rev-vdW-DF2 gives RuCl2(CO)3 adsorbed on Ru(0001) precovered with 10.1 O per nm² (1.59 nm² cell) a net Bader charge of the adsorbate of 0.20 e, an adsorption-induced work function change of -1.05 eV and a highest harmonic wavenumber of the adsorbate of 2109 cm⁻¹.

rev-vdW-DF2 predicts that SiH₃SiH₂* on Si-terminated tetragonal MoSi₂(112) with O* preadsorbed at 7.3 nm⁻² (periodic surface cell of 1.24 square nanometres) (remark: the surface itself rearranges; the layer rearranges into a lower form than its reference; may include a further rebuilding of the surface) has a net Bader charge of the adsorbate of 0.13 e and an adsorption-induced work function change of -0.08 eV.

r2SCAN+rVV10 predicts that SiH3(NMe2) adsorbed on Si(100)-(2×1), with one Br on each dimer atom (0.85 intact molecules per nm²) has a net Bader charge of the adsorbate of 0.03 e and an E_vac(after adsorption) − E_vac(before adsorption) of -0.14 eV.

rev-vdW-DF2 gives TaF₅* on Si-terminated TaSi₂(101̄2) precovered with 15.7 Si*/nm² (periodic surface cell of 1.53 square nanometres) (remark: the surface itself rearranges; the layer rearranges into a lower form than its reference; an adsorbed state may be short-lived; the layer has a lower arrangement that the search missed; the layer is metastable) a net Bader charge of the adsorbate of -0.56 e, an adsorption-induced work function change of 0.26 eV and a highest harmonic wavenumber of the adsorbate of 694 cm⁻¹.

r2SCAN+rVV10 gives InMe3 adsorbed on α-cristobalite SiO2(101) with 4.9 OCH3 per nm² (0.61 intact molecules per nm²) (remark: at best metastable, as a reacted form is lower in r2SCAN+rVV10) a net Bader charge of the adsorbate of -0.01 e and an E_vac(after adsorption) − E_vac(before adsorption) of 0.45 eV.

rev-vdW-DF2 predicts that the Ru(PF₃) adsorbate on the Al/Ru-terminated RuAl(110) facet has a net Bader charge of the adsorbate of -0.77 e, a ΔWF on adsorption, 1.01 nm² per adsorbate of 0.31 eV and a highest harmonic wavenumber of the adsorbate of 812 cm⁻¹.

rev-vdW-DF2 gives Cp adsorbed on Si-terminated NiSi2(111) precovered with 5.2 CH3 per nm² (periodic surface cell of 1.15 square nanometres) a net Bader charge of the adsorbate of -0.61 e, an adsorption-induced work function change of -0.01 eV and a highest harmonic wavenumber of the adsorbate of 3176 cm⁻¹.

rev-vdW-DF2 gives CHCCCHCHO* on Rh(100) a net Bader charge of the adsorbate of -0.78 e, a ΔWF on adsorption, 1.16 nm² per adsorbate of -0.48 eV and a highest harmonic wavenumber of the adsorbate of 3046 cm⁻¹.

rev-vdW-DF2 predicts that atomic I adsorbed on Si-terminated CoSi2(111) precovered with 1.3 iPr-amd per nm² (1.49 nm² cell, iPr-amd: N,N'-diisopropylacetamidinate) has a net Bader charge of the adsorbate of -0.34 e, an adsorption-induced work function change of 0.07 eV and a highest harmonic wavenumber of the adsorbate of 101 cm⁻¹.

r2SCAN+rVV10 gives RuCp2 adsorbed on bare zinc-blende ZnS(110) (0.82 intact molecules per nm²) a net Bader charge of the adsorbate of 0.05 e and an E_vac(after adsorption) − E_vac(before adsorption) of -0.73 eV.

r2SCAN+rVV10 predicts that the C₂H₄/In₀.₅Ga₀.₅As(110) adsorption system with a bare substrate (0.69 intact molecules per nm²) (remark: the alloy is an ordered stand-in) has a net Bader charge of the adsorbate of 0.04 e and an E_vac(after adsorption) − E_vac(before adsorption) of -0.31 eV.

rev-vdW-DF2 gives N₂O_ad on the molybdenum (110) facet already bearing Cp ligands at a surface density of 2.3 nm⁻² (periodic surface cell of 1.75 square nanometres) (remark: an adsorbed state may be short-lived; it may split as it lands) a net Bader charge of the adsorbate of -1.69 e, an adsorption-induced work function change of 0.32 eV and a highest harmonic wavenumber of the adsorbate of 980 cm⁻¹.

rev-vdW-DF2 predicts that Ni(iPr-amd)2 adsorbed on Al/Ni-terminated NiAl(110) precovered with 1.8 CH3CH(CH2)CH3 per nm² (1.64 nm² cell, iPr-amd: N,N'-diisopropylacetamidinate) has a net Bader charge of the adsorbate of -0.81 e, an adsorption-induced work function change of -0.81 eV and a highest harmonic wavenumber of the adsorbate of 3059 cm⁻¹.

rev-vdW-DF2 gives AlH(N(CH3)2) adsorbed on Al/Cu-terminated η2-CuAl(001) (axes b < c < a) a net Bader charge of the adsorbate of 0.08 e, a ΔWF on adsorption, 1.23 nm² per adsorbate of -0.05 eV and a highest harmonic wavenumber of the adsorbate of 3002 cm⁻¹.

r2SCAN+rVV10 gives ZrCl₄ on AlN(0001) covered by F at three-quarters of a monolayer, counted per top Al atom (1.00 intact molecules per nm²) (remark: the slab has an unscreened polarization field; a bond of the surface opens) a net Bader charge of the adsorbate of 0.02 e and an E_vac(after adsorption) − E_vac(before adsorption) of 0.55 eV.

rev-vdW-DF2 predicts that AlCl3 adsorbed on Al-terminated γ-TiAl(110) precovered with 8.8 CH3 per nm² (periodic surface cell of 1.37 square nanometres) (remark: the surface itself rearranges; the layer rearranges into a lower form than its reference; the layer has a lower arrangement that the search missed; the search may have missed a lower arrangement of the layer; may include a further rebuilding of the surface; the layer is metastable) has a net Bader charge of the adsorbate of -1.12 e, an adsorption-induced work function change of 0.44 eV and a highest harmonic wavenumber of the adsorbate of 431 cm⁻¹.

rev-vdW-DF2 gives atomic O adsorbate on Si-terminated Mo₃Si(110) with a preadsorbed O density of 8.9 per nm² (periodic surface cell of 1.35 square nanometres) (remark: the surface itself rearranges; the layer has a lower arrangement that the search missed) a net Bader charge of the adsorbate of -1.58 e and a highest harmonic wavenumber of the adsorbate of 574 cm⁻¹.

rev-vdW-DF2 gives Pt(CO) adsorbate on the Si-terminated (011) surface of PtSi (axis setting b < a < c) precovered with 15.8 Si atoms per nm² (periodic surface cell of 1.58 square nanometres) (remark: the surface itself rearranges; the search may have missed a lower arrangement of the layer) a net Bader charge of the adsorbate of -0.99 e, an adsorption-induced work function change of 0.27 eV and a highest harmonic wavenumber of the adsorbate of 2004 cm⁻¹.

r2SCAN+rVV10 gives SiH₂Cl₂ adsorbed at bare 4H-SiC (112̄0) (0.93 intact molecules per nm²) (remark: at best metastable, as a reacted form is lower in r2SCAN+rVV10) a net Bader charge of the adsorbate of -0.03 e and an E_vac(after adsorption) − E_vac(before adsorption) of -0.43 eV.

rev-vdW-DF2 predicts that adsorbed Ni(CO)₄ on NiSi(111) (mixed Ni/Si termination, Ni precoverage 7.8 nm⁻²) (periodic surface cell of 1.16 square nanometres) (remark: an adsorbed state may be short-lived; it may split as it lands) has a net Bader charge of the adsorbate of -0.66 e, an adsorption-induced work function change of 0.31 eV and a highest harmonic wavenumber of the adsorbate of 2053 cm⁻¹.

r2SCAN+rVV10 gives (MeCp)PtMe3 on the bare (0001) face of Ti (0.84 intact molecules per nm²) (remark: partly dissociated, with a bond stretched by over 18%; the slab's magnetism is unchecked; the slab's magnetism is probably much exaggerated; at best metastable, as a reacted form is lower in r2SCAN+rVV10; some Bader basins are ill defined) a net Bader charge of the adsorbate of -2.71 e.

rev-vdW-DF2 gives Si3H8 adsorbed on Ru/Si-terminated CsCl-type RuSi(110) precovered with 6.2 CO per nm² (periodic surface cell of 0.97 square nanometres) (remark: it may split as it lands) a net Bader charge of the adsorbate of 0.16 e, an adsorption-induced work function change of -0.60 eV and a highest harmonic wavenumber of the adsorbate of 2189 cm⁻¹.

rev-vdW-DF2 gives the Al(N(CH₃)₂)F fragment adsorbed on the aluminum-terminated (101̄1) surface of Ni₂Al₃ a net Bader charge of the adsorbate of -0.64 e, a ΔWF on adsorption, 1.21 nm² per adsorbate of 0.24 eV and a highest harmonic wavenumber of the adsorbate of 2991 cm⁻¹.

r2SCAN+rVV10 gives Ta(NMe2)5 adsorbed on bare GaAs(110) (0.74 intact molecules per nm²) a net Bader charge of the adsorbate of 0.01 e and an E_vac(after adsorption) − E_vac(before adsorption) of -1.17 eV.

rev-vdW-DF2 predicts that Zr(CH3)Cp2 adsorbed on Al-terminated D023-ZrAl3(110) has a net Bader charge of the adsorbate of -0.18 e, a ΔWF on adsorption, 2.45 nm² per adsorbate of -0.62 eV and a highest harmonic wavenumber of the adsorbate of 3151 cm⁻¹.

rev-vdW-DF2 predicts that Al(CH₃)₂Cl adsorbed on the Cl-precovered (5.9 nm⁻²), Al/Rh-terminated RhAl(110) surface (periodic surface cell of 1.01 square nanometres) (remark: the layer rearranges into a higher form than its reference, and a lower one may exist; an adsorbed state may be short-lived) has a net Bader charge of the adsorbate of 0.22 e, an adsorption-induced work function change of -0.29 eV and a highest harmonic wavenumber of the adsorbate of 3041 cm⁻¹.

rev-vdW-DF2 gives Ir(CF3C(O)CC(CF3)O) adsorbed on Ir(100) a net Bader charge of the adsorbate of -0.87 e, a ΔWF on adsorption, 1.86 nm² per adsorbate of 0.05 eV and a highest harmonic wavenumber of the adsorbate of 1385 cm⁻¹.

r2SCAN+rVV10 gives ZrCp(NMe2)3 adsorbed on fluorinated monoclinic ZrO2(-111), with 18.0 F per nm² (0.75 intact molecules per nm²) (remark: the surface is metastable, as it has a lower form; a bond of the surface opens) a net Bader charge of the adsorbate of 0.27 e and an E_vac(after adsorption) − E_vac(before adsorption) of -1.55 eV.

r2SCAN+rVV10 gives SiH(NMe2)3 adsorbed on fluorinated bixbyite In2O3(111), with 3.4 bridging F per nm² (coverage 0.56 per nm², intact) (remark: at best metastable, as a reacted form is lower in r2SCAN+rVV10; a bond of the surface opens) a net Bader charge of the adsorbate of 0.31 e and an E_vac(after adsorption) − E_vac(before adsorption) of -0.63 eV.

rev-vdW-DF2 predicts that TiBr₄* on Al-terminated Al₃Ti(110) precovered with 17.1 Al*/nm² (periodic surface cell of 1.4 square nanometres) has a net Bader charge of the adsorbate of -0.57 e, an adsorption-induced work function change of 0.37 eV and a highest harmonic wavenumber of the adsorbate of 370 cm⁻¹.

r2SCAN+rVV10 predicts that SiH₃(NiPr₂) on fluorinated anatase TiO₂(101), 5.2 terminal + 5.2 bridging F per nm² (0.86 intact molecules per nm²) (remark: the gap nearly closes, so it's sensitive to the cell and method) has a net Bader charge of the adsorbate of 0.49 e, an E_vac(after adsorption) − E_vac(before adsorption) of -1.54 eV and an absolute Hirshfeld spin moment of the adsorbate of 0.44 μ_B.

rev-vdW-DF2 predicts that CH₃CHCHC on the Si/Ti-terminated C54 TiSi₂(131) surface (a < b < c setting) has a net Bader charge of the adsorbate of -1.94 e, a ΔWF on adsorption, 1.11 nm² per adsorbate of -0.36 eV and a highest harmonic wavenumber of the adsorbate of 3017 cm⁻¹.